Computed values

compound; space group; case; functional; remark; result
perovskite LaLuO3; -; (001) film at +2% biaxial strain, space group P21/m, pseudocubic axes a ≤ b; DFT-LDA; "the same calculation in r2SCAN+rVV10 missed its lab check; r2SCAN+rVV10 missed a lab check of how strain shifts anatase's soft mode"; "soft-mode wavenumber along a 79 cm^-1; soft phonon frequency for polarization along b 73 cm^-1; ω_soft (E ∥ c) 128 cm^-1; soft-mode fraction of the ionic dielectric constant along a 0.13; soft-mode fraction of the ionic dielectric constant along b 0.18; soft-mode dielectric strength normalised to the sum over all polar phonons (E ∥ c) 0.21"
Mo2N(001) slab (β phase, Mo/N termination) with CH2NH adsorbed; -; -; detailed balance with unit sticking on optB88-vdW//rev-vdW-DF2; the same calculation in rev-vdW-DF2 missed its lab check on binding energies; "log10(kd/s⁻¹) for desorption at 200 °C -8.0; log10(kd/s⁻¹) for desorption at 300 °C -3.5; log10(kd/s⁻¹) for desorption at 400 °C -0.4"
wurtzite gallium nitride; P63mc; pair made of a Ga self-interstitial and a B-on-Ga substitution, charge state +1; r2SCAN meta-GGA; -; "Bader effective charge of an individual Ga atom at a distance of 3.1 Å from the defect center 1.62 e; average net Bader charge of 4 nitrogen atoms at a distance of 3.2 Å from the defect centre -1.60 e; Bader effective charge of an individual Ga atom at a distance of 3.5 Å from the defect center 1.63 e"
the reaction SiHI* → SiH* + I* on Ru/Si-terminated CsCl-type RuSi(110); -; -; r2SCAN+rVV10//rev-vdW-DF2; "the same calculation in rev-vdW-DF2 missed its lab check; the saddle is mainly another motion than the bond's breaking"; Ea from the adsorbed reactant 0.03 eV
Hf adatom on Mo(110); -; -; r2SCAN+rVV10; -; "closest Mo separation at the energetically most favourable adsorption site 2.61 Å; adatom height at the lowest-energy site, relative to the outermost atom of the clean surface 2.05 Å; Bader charge at the most stable site 0.69 e; Hirshfeld spin moment (absolute value) of the adsorbed atom at its global-minimum adsorption site 0.42 μB"
SiC; F-43m; slip by 1/6[11-2] on (111), in the glide set, under 2% tensile biaxial strain in the plane; PBEsol on r2SCAN geometries; not checked against measurements; "γ_usf with in-plane atomic positions held fixed and relaxation along the plane normal 2628 mJ/m²; γ-surface energy at the full slip vector, atoms relaxed only perpendicular to the slip plane 19.2 mJ/m²"
nitrided SiO2 on 4H-SiC(11-20); -; "Si atom (bonded to 1 O at 1.65 Å, 1 N at 1.79 Å and 2 C at 1.80 to 1.92 Å; 1.8 Å from the defect's centre; 0.7 Å into the 4H-SiC from the interface) at a C dangling bond (backed by three Si) (charge -1; 0.7 Å into the 4H-SiC from the interface) in a stack"; PBEsol ΔSCF on HSE06 geometries; "atoms' shifts narrowly missed their lab check; one small model of the interface; the frozen core made Si's shifts 12% too large in test molecules"; "Si 2p CLS vs. the mean BE inside defect-free 4H-SiC -0.07 eV; ΔE_init(Si 2p) relative to the mean binding energy inside defect-free 4H-SiC -0.45 eV; final-state contribution to the Si 2p core-level shift relative to the mean line inside defect-free 4H-SiC 0.38 eV"
gas-phase dissociative ionization e⁻ + In(acac) → In + acac⁺ (rearranged) + 2 e⁻; -; acac: acetylacetonato; B2GP-PLYP-D3(BJ)//ωB97X-D3(BJ); not checked against measurements; thermochemical threshold Eth(0 K) 12.35 eV